First-principles data

- Rh3WO8 (Immm): DFT-r2SCAN (remark: the magnetic order is undecided) magnetic moment 0.00 μB/atom